Crystal, System, Theory, Remark, Result
(0001) surface of β-Si3N4 with NH2 and NH coverages of 6.0 and 6.0 nm⁻², "surface N atom (bonded to 3 H and Si; donating an H bond to Cl, donating an H bond to N; level with the adsorbate-free surface's top heavy atom) beside intact adsorbed TaCl5, surface concentration Γ = 0.67 nm⁻²", r2SCAN+rVV10, a bond of the surface opens, shortest bond length N-H 1.02 Å; longest bond length N-H 1.06 Å; bond length N-Si 1.83 Å; hydrogen-bond length from H to its acceptor (donated to Cl) 2.14 Å; hydrogen-bond length from H to its acceptor (donated to N) 1.75 Å
AlN(0001) with NH3 adsorbed on a quarter of the first-layer Al atoms and NH2 on all the others, "surface N atom (bonded to 2 H and Al, and to Al of the adsorbate; accepting an H bond from N, donating 2 H bonds to N; 0.1 Å above the adsorbate-free surface's top heavy atom) beside intact adsorbed AlMe2Cl, surface concentration Γ = 1.00 nm⁻²", r2SCAN+rVV10, the slab has an unscreened polarization field, shortest bond length N-H 1.03 Å; longest bond length N-H 1.05 Å; bond length N-Al 1.96 Å; bond length N-Al (to the adsorbate) 2.03 Å; hydrogen-bond length from H to its acceptor (accepted from N) 2.37 Å; shortest hydrogen-bond length from H to its acceptor (donated to N) 1.87 Å
"HfO2(001) (monoclinic, aminated, 3.8 bridging NH2 + 3.8 bridging OH per nm²)", "surface N atom (bonded to 2 H and Hf, and to Si of the adsorbate; donating an H bond to O; 0.6 Å above the adsorbate-free surface's top heavy atom) beside reacted SiMe3Cl (split into C3H9Si (on N) and Cl (on Hf)), surface concentration Γ = 0.95 nm⁻²", r2SCAN+rVV10, "the surface is metastable, as it has a lower form; other products may be lower", shortest bond length N-H 1.02 Å; longest bond length N-H 1.03 Å; bond length N-Hf 2.36 Å; bond length N-Si (to the adsorbate) 1.80 Å; hydrogen-bond length from H to its acceptor (donated to O) 1.90 Å
clean surface of InGaZnO4 in the amorphous phase, "N atom (bonded to 2 H and N, and to Zn of the surface; donating an H bond to O; one of 2 alike) of intact adsorbed N2H4, surface concentration Γ = 0.86 nm⁻²", r2SCAN+rVV10, "one small patch, and a learned potential made the glass", shortest bond length N-H 1.02 Å; longest bond length N-H 1.05 Å; bond length N-N 1.45 Å; bond length N-Zn (to the surface) 2.09 Å; hydrogen-bond length from H to its acceptor (donated to O) 1.81 Å; height above the adsorbate-free surface's top heavy atom 0.2 Å